DFT results

Calculations on the reaction SiH3CH3(g) → SiH2CH3* + H* (dissociative adsorption; SiH2CH3 goes to the Si rest atom and H to the Si adatom) at an adatom and the nearest rest atom (bare Si and bare Si) on clean adatom-covered Si(111)-(2×2) surface (surface cell area 1.54 nm²) with r²SCAN+rVV10 yield a Si-Si distance at the transition state (a bond that the reaction forms) of 2.68 Å, a H-Si distance at the transition state (a bond that the reaction forms) of 1.89 Å, a Si-H distance at the transition state (a bond that the reaction breaks) of 1.67 Å and a lower bound on the transition state's imaginary frequency of 264 cm-1.